Computed values

pristine Mo(110) against hydroxylated m-ZrO$_2$($\bar{1}$11) carrying 4.5 μ-OH per nm², initial uptake of MoO2Cl2 after the inhibitor bis(dimethylamino)dimethylsilane (100 Pa; a full layer wherever it stays), precursor gas at 10 Pa
functional: transition-state theory on r2SCAN+rVV10 (no better than guessing on published processes)
remark: this method missed its lab check on sticking probabilities; first steps on ideal surfaces, not a film's selectivity; the limits are for a further step that takes 1 s or no time; this approach missed its lab check on selectivity; uptake on Mo(110) is rough
lower limit of log10 of the uptake rate on Mo(110) over that on ZrO2 (250 °C): 19.0
upper limit of log10 of the uptake rate on Mo(110) over that on ZrO2 (250 °C): 20.2

the reaction Co(acac)2* → Co(acac)* + acac* on Si-terminated CoSi2(111), acac: acetylacetonate
functional: rev-vdW-DF2
remark: this method missed its lab check; DFT didn't follow the whole path
activation barrier from the adsorbed reactant: 0.59 eV
energy of the transition state relative to the gas-phase reactant: -1.39 eV